DFT results

According to the study of adsorption in BEEF-vdW (on RPBE's structures), a (001)-oriented surface of tetragonal SrNi2Ge2 [#139] (slab: large) has a BEEF-vdW ensemble uncertainty in the S adsorption energy of 0.22 eV.
According to the study of adsorption in BEEF-vdW (on RPBE's structures), a (100)-oriented surface of monoclinic Ru2O5 [#15] (slab: large) has a BEEF-vdW ensemble uncertainty in the S adsorption energy of 0.33 eV.